Within our DFT code (PBE-D3), GaY[Rh(CN)6]2 is found to have an elastic modulus under isotropic strain of 24.4 GPa, an energy released on binding H2O of 51.2 kJ mol⁻¹ and a largest pore cavity diameter d_LCD of 3.51 Å. tetragonal CsPb2Br5 was studied in r2SCAN+rVV10, where its magnetic moment equals 0.00 μB/atom. MoS2: monolayer MoS2 with 1 C and 1 H added, and 3 S removed, structure 5267a7 was studied in our DFT code (PBEsol), where its net change in energy since the start equals 0.54 eV. The (105) surface of La2Pt2InPbGe2 (space group Immm) was studied in RPBE, where its H adsorption energy (RPBE) equals -0.08 eV, its CH3 adsorption energy (RPBE) equals 0.71 eV and its RPBE adsorption energy difference ΔE_H − ΔE_CH3 equals -0.79 eV. Within HSE with exchange set by host (25% Si, 33% Ge), 10^19.75 cm⁻³ Ga-doped germanium grown at a temperature of 900 °C (remark: an upper limit) is found to have a log10(compensating charge concentration [cm^-3]) of 12. Within r²SCAN, LuMn2Si2 (space group I4/mmm, no. 139) is found to have a largest atom-resolved magnetic moment of 2.34 μB, a saturation magnetization of 0.00 T, an absolute value of the spin polarization at E_F of 0.0 % and an energy gain of the FM state over the most stable alternative spin configuration of -32 meV per magnetic atom. Within VASP (PBEsol with hybrid band edges), annealed Ga-doped Si (Ga content 10^18.7 cm⁻³, growth temperature 750 °C, hydrogen pressure during growth 10^−1 bar, annealing temperature 300 °C) (remark: an upper limit) is found to have a log10(compensating charge concentration [cm^-3]) of 12. Within r2SCAN+rVV10, rock salt PbTe is found to have a density ρ of 8.13 g/cm3 and an E_coh per atom of 3.29 eV atom⁻¹. In experiments on it, the density is 8.16 g/cm³ (altaite, 293 K) and the cohesive energy is 465 kJ/mol (heats of formation). Within HSE06, K4Na5Lu9O18 (space group P31m, no. 157) is found to have a calculated band-gap energy of 5.45 eV. Within r²SCAN, BaPaRhIr (space group Pmmn, no. 59) is found to have a heat of formation of -0.67 eV atom⁻¹. Within r²SCAN, Ba3Nd8CdPd4O20 (space group I4, no. 79) is found to have a density ρ of 7.46 g/cm3 and a decomposition energy ΔE_d (compound minus competing phases) of 53 meV per atom. the In4P3As/Ga3InAs3Sb heterostructure with a cation-first interface and −1.5% strain in Ga3InAs3Sb was studied in HSE06 with PBE spin-orbit shift and PBE potential alignment (remark: positive if it keeps its carrier in the second material), where its VBO equals 0.438 eV and its CB offset equals 0.212 eV. Within r2SCAN+rVV10, Li2SnTeO6 (space group Pnn2, no. 34) is found to have a magnetic moment of 0.00 μB/atom. Within our DFT code (r2SCAN), GaN, doped with 10^15.5 cm⁻³ Mg, grown at 900 °C with anion share 1 and 10^0 bar of hydrogen, annealed at 900 °C (remark: hydrogen from H2 or its compound with the anion, whichever gives it the lower chemical potential) is found to have a Fermi level position at 300 K of 0.273 eV and an acceptor transition level relative to the VBM of 0.218 eV. Within r2SCAN+D4, TiTeS (space group P3m1, no. 156) is found to have an interlayer sliding barrier of 0.79 meV/Å^2 and a sliding energy barrier (higher value if there are two interlayer gaps) of 0.98 meV/Å^2. Within Quantum ESPRESSO (ultrasoft), Os/Co3/Cu2 (ε = −0.8%) is found to have an E_vac − E_F of 4.65 eV and a work per unit area to detach the cap of 3.77 J m-2.